First-principles data

crystal	symmetry	theory	result
CoMnTi2Sb2	R3m	SevenNet-0 (machine-learned potential)	elastic stiffness constant C44 41.04 GPa; Voigt-Reuss-Hill Poisson ratio ν_VRH 0.356; longitudinal acoustic velocity (polycrystalline average) 4.761 km/s; v_t (polycrystal) 2.248 km/s; elastic-constant Debye temperature T_D 293.3 K
SnInMgP	P4mm	DFT (PBEsol)	elastic stiffness constant C44 -11.28 GPa
ScS4	P4/mcc	r2SCAN meta-GGA	elastic stiffness constant C44 21.59 GPa; Voigt-Reuss-Hill Poisson ratio ν_VRH 0.232; longitudinal acoustic velocity (polycrystalline average) 5.912 km/s; v_t (polycrystal) 3.491 km/s; elastic-constant Debye temperature T_D 422.7 K
TiAg	P4/mmm	EAM (force field)	elastic stiffness constant C44 44.91 GPa; Voigt-Reuss-Hill Poisson ratio ν_VRH 0.381; longitudinal acoustic velocity (polycrystalline average) 4.575 km/s; v_t (polycrystal) 2.009 km/s; elastic-constant Debye temperature T_D 259.1 K
OsBa2N2	I4/mmm	DFT (PBEsol)	elastic stiffness constant C44 16.92 GPa; Voigt-Reuss-Hill Poisson ratio ν_VRH 0.323; longitudinal acoustic velocity (polycrystalline average) 3.678 km/s; v_t (polycrystal) 1.882 km/s; elastic-constant Debye temperature T_D 223.9 K
YZnSb	P63/mmc	PET-OMAD-S (machine-learned potential)	elastic stiffness constant C44 35.77 GPa; Voigt-Reuss-Hill Poisson ratio ν_VRH 0.398
RbCrSe2O8	P-3	PET-OMat-S (machine-learned potential)	elastic stiffness constant C44 16.25 GPa; Voigt-Reuss-Hill Poisson ratio ν_VRH 0.192; longitudinal acoustic velocity (polycrystalline average) 3.699 km/s; v_t (polycrystal) 2.284 km/s; elastic-constant Debye temperature T_D 295.1 K
HfAc2N2Se2	I4/mmm	SevenNet-0 (machine-learned potential)	elastic stiffness constant C44 30.41 GPa; Voigt-Reuss-Hill Poisson ratio ν_VRH 0.299; longitudinal acoustic velocity (polycrystalline average) 4.261 km/s; v_t (polycrystal) 2.282 km/s; elastic-constant Debye temperature T_D 274.0 K
WCoSb2	P63/mmc	DFT (PBEsol)	elastic stiffness constant C44 131.7 GPa; Voigt-Reuss-Hill Poisson ratio ν_VRH 0.288; longitudinal acoustic velocity (polycrystalline average) 4.854 km/s; v_t (polycrystal) 2.647 km/s; elastic-constant Debye temperature T_D 335.6 K
GaAu2NiSc4	R-3m	MACE-MPA-0 (machine-learned potential)	elastic stiffness constant C44 31.06 GPa; Voigt-Reuss-Hill Poisson ratio ν_VRH 0.321; longitudinal acoustic velocity (polycrystalline average) 4.115 km/s; v_t (polycrystal) 2.114 km/s; elastic-constant Debye temperature T_D 265.4 K
CoCu4	P42/m	MACE-MPA-0 (machine-learned potential)	elastic stiffness constant C44 85.00 GPa; Voigt-Reuss-Hill Poisson ratio ν_VRH 0.325; longitudinal acoustic velocity (polycrystalline average) 4.871 km/s; v_t (polycrystal) 2.481 km/s; elastic-constant Debye temperature T_D 363.4 K
MnPt2Al4	R-3m	SevenNet-0 (machine-learned potential)	elastic stiffness constant C44 33.43 GPa; Voigt-Reuss-Hill Poisson ratio ν_VRH 0.359; longitudinal acoustic velocity (polycrystalline average) 4.773 km/s; v_t (polycrystal) 2.240 km/s; elastic-constant Debye temperature T_D 302.3 K
Nd2MnRePb2	P-4m2	PET-OMat-S (machine-learned potential)	elastic stiffness constant C44 6.31 GPa; Voigt-Reuss-Hill Poisson ratio ν_VRH 0.363
BaZrS3 (barium zirconium sulfide)	I4/mcm	PET-MAD-S 1.6 (machine-learned potential)	elastic stiffness constant C44 15.97 GPa; Voigt-Reuss-Hill Poisson ratio ν_VRH 0.328; longitudinal acoustic velocity (polycrystalline average) 5.186 km/s; v_t (polycrystal) 2.625 km/s; elastic-constant Debye temperature T_D 299.4 K
SnNi5P	P4/mmm	SevenNet-l3i5 (machine-learned potential)	elastic stiffness constant C44 60.45 GPa; Voigt-Reuss-Hill Poisson ratio ν_VRH 0.356; longitudinal acoustic velocity (polycrystalline average) 5.511 km/s; v_t (polycrystal) 2.605 km/s; elastic-constant Debye temperature T_D 376.3 K
Al4CN2Se	I-42m	SevenNet-l3i5 (machine-learned potential)	elastic stiffness constant C44 88.71 GPa; Voigt-Reuss-Hill Poisson ratio ν_VRH 0.305; longitudinal acoustic velocity (polycrystalline average) 7.788 km/s; v_t (polycrystal) 4.122 km/s; elastic-constant Debye temperature T_D 580.1 K